When orthorhombic PdCd2Au (#69) is calculated with PET-MAD-S 1.6 (machine-learned potential) (remark: doubtful: the cell and its end members may not have kept one structure), the energy of mixing from PdAu3 and PdCd3 in the I4/mmm structure is -143.9 meV/atom.